DFT-HSE06 predicts that HfO2/GaAs(110) interface with a nearby arsenic vacancy (5.0 Å into the GaAs from interface 1, the upper (110) face of GaAs against HfO2, site bonded to 4 Ga) (remark: one site in one model; this method missed its lab check) has an isotropic hyperfine coupling constant A_iso of the 69Ga nucleus with the most spin density, charge state 0 of 1918.4 MHz.